DFT results

Calculations on the reaction TiBr* + H* → Ti* + HBr* on Al-terminated γ-TiAl(110) with harmonic transition-state theory on RPBE//rev-vdW-DF2 (remark: only an estimate, as no saddle converged) yield a log10 of the forward rate constant in s⁻¹ (200 °C, per site at unit coverages) of -12.5, a log10 of the forward rate constant in s⁻¹ (300 °C, per site at unit coverages) of -8.0, a log10 of the forward rate constant in s⁻¹ (400 °C, per site at unit coverages) of -4.9 and a log10 of the backward rate constant in s⁻¹ (300 °C, per site at unit coverages) of 12.2.
Calculations on the reaction O-H* + HfCl4 → O-HfCl3* + HCl at a full inhibitor layer of butanethiol (bound by BuSH + OH* → C4H9S* + H2O; 3.1 per nm²), less one molecule per cell, on a-Ta₂O₅ (4.7 OH/nm²) (1.27 nm² supercell, gas pressure 10 Pa) with transition-state theory on optB88-vdW//r2SCAN+rVV10 (remark: not checked against measurements; one patch of a glass that a learned potential made; the separated products may be too high; the slab has a lower form; with estimated vibrations) yield a Arrhenius activation energy of desorption of the gaseous product (250 °C) of 0.31 eV and a log10 of the rate constant of desorption of the gaseous product in s⁻¹ (250 °C) of 12.5.
With DFT (PBEsol), we obtain for polar o-phase HfO₂ with Zr on 25% of cation sites, the dopants occupying neighbouring cation planes one after another, perpendicular to the Pca2_1 c axis (no external stress, supercell composition Hf₂₄Zr₈O₆₄) (remark: not checked against measurements) a Hill bulk modulus of 218 GPa and a Hill shear modulus of 111 GPa.
With HSE06 hybrid DFT, we obtain for substitutional C at the Se site in a freestanding 2H-WSe₂ monolayer under a compressive biaxial strain of 2% (remark: not checked against measurements) a formation energy when neutral (from graphite and solid Se) of 3.23 eV.
With r2SCAN meta-GGA, we obtain for rhombohedral Li₅Sn₂ (space group R-3m, no. 166) (structure optimized with r2SCAN) a ballistic conductance per area (across the (0001) plane) of 0.289 ×10¹⁵ S/m², a ballistic conductance per area (across the (10-10) plane) of 0.315 ×10¹⁵ S/m², a ballistic conductance per area (across the (11-20) plane) of 0.309 ×10¹⁵ S/m² and a ballistic conductance per area (across the (10-11) plane) of 0.317 ×10¹⁵ S/m².
Calculations on CN-covered Ru(10-11) (cell cross-section 0.93 nm^2) with rev-vdW-DF2 yield a work function (4.3 per nm²) of 5.93 eV, a mean Bader charge per adsorbate (4.3 per nm²) of -0.82 e, a work function (5.4 per nm²) of 6.08 eV, a mean Bader charge per adsorbate (5.4 per nm²) of -0.77 e, a work function (7.6 per nm²) of 6.32 eV and a mean Bader charge per adsorbate (7.6 per nm²) of -0.71 e.
With r2SCAN+rVV10, we obtain for N in place of O at the 180° domain wall on (010) in polar orthorhombic (Pca21) HfO2 (with the tetragonal pattern reversed and the polar layers in register, which is locally Pbca, at +1% biaxial strain across the polar axis, charge -1, defect at (0.25, 0.75, 0.25) of the non-polar parent's cell, 3-fold O site, one defect per 53 Å² of wall) a shortest bond of N (at its best place at the wall) of 2.01 Å, a Bader charge of N (at its best place at the wall) of -1.71 e, a shortest bond of N (in its preferred domain) of 2.00 Å and a Bader charge of N (in its preferred domain) of -1.71 e.
Calculations on gaseous SnCl2I (name: dichloroiodotin) with binary-encounter-Bethe (BEB) theory on Hartree-Fock orbitals with an ωB97M-V threshold (remark: not checked against measurements) yield a peak total electron-impact ionization cross section of 14.6 Å² and an electron energy at the peak of the ionization cross section of 62 eV.
With PBEsol + dilute-defect thermodynamics, we obtain for Niᵢ in cubic NiSi₂ (space group Fm-3m, no. 225) (remark: not checked against measurements; the real crystal may never be dilute in its defects) an effective formation energy at low temperature (stoichiometric crystal) of 2.24 eV.
Calculations on a V_O defect in the TaN(001)–m-HfO₂(001)–TaN(001) sandwich (in m-HfO₂, 4.4 Å from the outermost atomic plane of the electrode at interface 1, coordinated by 3 Hf, 7.5×10¹³ cm⁻²) with r2SCAN meta-GGA (remark: one site in one model; only its sign was checked against measurements) yield a shift of the electron barrier (positive if the effective work function rises) of -0.01 eV.
With ωB97X-D3(BJ), we obtain for gaseous CuCl(C2H4)⁻ (doublet, anion of: chloro(ethylene)copper) a zero-point energy of 1.375 eV, a lowest harmonic wavenumber of 71 cm-1 and a highest harmonic wavenumber of 3223 cm-1.
With r2SCAN+SOC, we obtain for hexagonal PPtY (space group P-6m2, no. 187) (structure optimized with r2SCAN) a ballistic conductance per area (across the (0001) plane) of 0.393 ×10¹⁵ S/m², a ballistic conductance per area (across the (10-10) plane) of 0.404 ×10¹⁵ S/m², a ballistic conductance per area (across the (11-20) plane) of 0.402 ×10¹⁵ S/m² and a ballistic conductance per area (across the (10-11) plane) of 0.450 ×10¹⁵ S/m².
Calculations on F on O's site in amorphous InGaZnO4 (cooled at 270 K/ps) (at an O site originally bonded to Ga at 1.84 Å, Zn at 1.98 Å, Zn at 2.15 Å, In at 2.20 Å) with r2SCAN meta-GGA (remark: a learned potential made the glass; not checked against measurements; one site in one model) yield a reaction energy of filling the O vacancy (negative if favourable) (from ½F2, charge 0 when empty and +1 when filled, Fermi level at the conduction band minimum) of -4.61 eV and a reaction energy of filling the O vacancy (negative if favourable) (from ½F2, charge +2 when empty and +1 when filled, Fermi level at the conduction band minimum) of -4.85 eV.
With LAK on r2SCAN geometries, we obtain for a Ga atom (bonded to 4 O; 3.82 Å from the defect) at an O vacancy (charge 0; the missing O was bonded to 4 Ga; nearest metals Ga at 1.4 Å, Ga at 2.0 Å, Ga at 2.1 Å, Ga at 2.2 Å and Ga at 3.4 Å) in amorphous-phase Ga₂O₃ (remark: such values missed their lab check; a learned potential made the glass) a quadrupole coupling C_Q of ⁷¹Ga of 23.3 MHz.
Calculations on wurtzite GaN with Gd on 16.7% of the cation sites ((0001) film at +1% biaxial strain, one quasi-random Ga40Gd8N48 cell, single domain) with DFT-LDA (remark: not checked against measurements) yield a piezoelectric constant e33 of 1.50 C/m², a piezoelectric constant e31 of -0.53 C/m², a piezoelectric constant e15 of -0.30 C/m² and a piezoelectric constant e31,f of a clamped film of -1.14 C/m².
Calculations on the gas-phase reaction SiCl4 + H2O → SiCl3(OH) + HCl with r2SCAN-D4//PBE0-D3(BJ) yield a reaction enthalpy at 298 K of -21.3 kJ/mol.
With HSE06 on r2SCAN geometries, we obtain for an O atom (bonded to 2 In and 1 Ga at 1.84 to 2.13 Å) in amorphous oxide with a metal composition of In:Ga:Zn = 2:2:1 (melt-quench model no. 4, without defects) (remark: such values missed their lab check; a learned potential made the glass) a quadrupole coupling C_Q of ¹⁷O of 4.20 MHz.
With rev-vdW-DF2//r2SCAN+rVV10, we obtain for the reaction AsH3 → AsH2* + H* on a-Al₂O₃ (7.2 OH/nm²) (simulation cell cross-section 1.11 nm²) (remark: not checked against measurements; one patch of a glass that a learned potential made; the slab has a lower form) a reaction energy (from the separated reactants to the adsorbed products) of 1.26 eV.
Calculations on gaseous Ga(NCO)3⁻ (doublet, anion of: tris(isocyanato)gallium) with ωB97X-D3(BJ) yield a Ga-N distance (center to ligand) of 1.919 Å and a N-Ga-N angle of 105 degrees.
With r2SCAN+rVV10, we obtain for yttrium-doped Hf₀.₅Zr₀.₅O₂, monoclinic P21/c polymorph, 18.8% cation-site substitution, 4.69% of O sites vacant as compensation (fully relaxed Hf₁₃Zr₁₃Y₆O₆₁ supercell, one special quasi-random structure) a density of 7.304 g/cm³ and an effective polar phonon frequency of 337 cm-1.
With r2SCAN+rVV10, we obtain for Zn_Ga in zinc-blende GaSb a Bader charge of the Zn atom (defect charge -1) of 0.30 e.
Calculations on the TaH₂F₂⁻ + F dissociation channel of electron attachment to an isolated TaH₂F₃ molecule with CCSD(T)//ωB97X-D3(BJ) (remark: not checked against measurements; a ground state's spin is unsure) yield a thermochemical threshold energy at 0 K of 4.97 eV.
Calculations on an O atom (in C5H3F6O2; bonded to H and C; donating an H bond to O) of reacted hexafluoroacetylacetone (enol) (turned into C5H3F6O2 (with H from the slab, on Si)) on H-covered Si(100)-p(2×1) with all dimers doubly occupied (one H per dimer Si) (at a coverage of 0.85/nm²) with PBEsol ΔSCF on r2SCAN+rVV10 geometries (remark: not checked against measurements; other products may be lower) yield a core-level O 1s binding-energy shift (relative to O bonded to H and C in gaseous Hhfac) of -2.34 eV.
With ωB97X-D3(BJ), we obtain for the product complex (PC) of CH₃C(O)OH(g) + Si(OCH₃)(OSiH₃)₃(g) → Si(OH)(OSiH₃)₃(g) + CH₃OC(CH₃)O(g) (singlet; second reactant: a molecular model of a methoxy group; surface modeled: silica) a H-O distance (bond that the reaction breaks) of 2.02 Å, a H-O Mayer bond order (bond that the reaction breaks) of 0.04, a C-O distance (bond that the reaction breaks) of 3.64 Å, a C-O Mayer bond order (bond that the reaction breaks) of 0.00, a H-O distance (bond that the reaction forms) of 0.97 Å and a H-O Mayer bond order (bond that the reaction forms) of 0.91.